Crystal & Space group & Case & Method & Result \\
\hline
Ge$_2$HgO$_5$ & Pbam & - & HSE06 & formation energy -1.28 eV/atom \\
N$_4$V$_3$W & P-6m2 & (11-20) facet & r²SCAN & surface energy 3.14 J/m2 \\
H$_6$K$_2$Pd & Fm-3m & - & r2SCAN+rVV10 & density 2.42 g/cm³; energy above competing phases -25 meV/atom; cohesive energy 2.55 eV/atom \\
Pd$_2$SrZn$_2$ & I4/mmm & - & r²SCAN & ratio of the second-greatest to the greatest of the three principal plasma energies 1; share of sunlight that a flat surface absorbs 34 %; transmittance of daylight through a film 10 nm thick 37 %; plasmonic quality −ε1/ε2 at 633 nm 0.79; reflectance at 633 nm 66 %; contrast of the reflectance between polarisations at 633 nm 6 points \\
AsO$_6$PbSi & P312 & - & r2SCAN+rVV10 & calculated band gap 1.31 eV \\
Cd$_3$HgK$_2$Te$_5$ & P-1 & - & r²SCAN & density 5.05 g/cm³; energy above competing phases 25 meV/atom; cohesive energy 2.22 eV/atom \\
AlO$_6$ScTe & P321 & - & HSE06 & lattice thermal conductivity in its best direction at 300 K by the Boltzmann equation in HSE06 10.79 W/(m K) \\
S$_5$Sc$_2$Sn & C2/m & temperature: 300 & HSE06 & lattice thermal conductivity along c at 300 K by the Boltzmann equation in HSE06 3.55 W/(m K) \\
AlAs$_4$BMgSi & I-4 & temperature: 300 & r²SCAN & lattice thermal conductivity along c at 300 K by the Boltzmann equation in r2SCAN 33.13 W/(m K) \\
Rb4Hf4Ge3O16 & P1 & gap: HSE06, wavelength: 420, thickness: 500 & r2SCAN with independent particles and HSE06's gap, where absorption reaches 1 per μm & photon energy at which absorption reaches 1 per μm 4.72 eV \\
Cu$_4$O$_8$Sr$_3$ & P2$_1$/c & - & r2SCAN+U & bulk modulus 95 GPa \\
AlAs$_2$GeLiSi$_6$ & P3m1 & - & r²SCAN & formation energy -0.19 eV/atom \\